crystal, symmetry, system, lab value, theory, remark, net moment [μB per atom]
LaCoO3, P4/mbm, -, "LaCoO3 (phase not stated): saturation moment per atom 0.12 μB (10 K, tensile-strained epitaxial film on LSAT(110), magnetization curve)", r2SCAN+rVV10, "doubtful: the run may have ended in a false, metastable or unconverged electronic or spin state", 0.28
Fe5CoRh2, I4/mmm, -0.75% biaxial strain in the (001) plane, -, r2SCAN meta-GGA, -, 2.33
Mn₂Fe₃Tl₄, #164, at 12 gigapascals, -, vdW-DF-cx, -, 1.49
Mn3Co4Al, Cmmm, Cmmm order with 42% unlike pairs, -, r2SCAN meta-GGA, -, 1.51